MgNi3 (P-4m2) was studied in HISS, where its density of states N(E) averaged over approximately E_F ± 0.4 eV equals 0.562 states/eV per atom. Within GGA-PBEsol, substitutional calcium on the hafnium site in HfNi2Si2 (I4/mmm) (substitution level 1/5) is found to have a substitutional energy of 0.90 eV. Within r2SCAN meta-GGA, PdCu (R-3m) is found to have a density of states N(E) averaged over approximately E_F ± 0.4 eV of 0.509 states/eV per atom. Within HISS, the (10-10) surface of K5LiSb2 (R-3m) (5.1 Å film) is found to have an ionization energy of 2.08 eV.